Relaxed structures from a DFT study of these cases:
- cleavage on the (100) plane of V (Im-3m)
- the (100) surface of V (Im-3m); cut between atomic planes 1.49 Å apart

They can include metastable forms, forms that only their symmetry keeps from distorting, and reference structures, such as a clean host or a free molecule. Many lattices were held, and may come from another functional. Learned potentials proposed many of the starting structures, and made any amorphous part.

A slab (11 V atoms), relaxed in r2SCAN with the first 3 atoms held:
11
Lattice="2.9825 0 0 0 2.9825 0 0 0 27.4" pbc="T T F"
V 1.491 1.491 12.215
V 0 0 13.706
V 1.491 1.491 15.197
V 1.491 1.491 6.443
V 0 0 7.732
V 1.491 1.491 9.223
V 0 0 10.754
V 0 0 16.658
V 1.491 1.491 18.189
V 0 0 19.68
V 1.491 1.491 20.969

A slab (11 V atoms, net moment 0.7 μB), relaxed in r2SCAN with the first 3 atoms held:
11
Lattice="2.9825 0 0 0 2.9825 0 0 0 27.4" pbc="T T F"
V 1.491 1.491 12.215
V 0 0 13.706
V 1.491 1.491 15.197
V 1.515 1.503 6.402
V 0.01 0.007 7.717
V 1.494 1.496 9.221
V 2.98 0.002 10.746
V 0.002 2.976 16.667
V 1.501 1.473 18.192
V 0.02 2.958 19.696
V 1.532 1.449 21.011
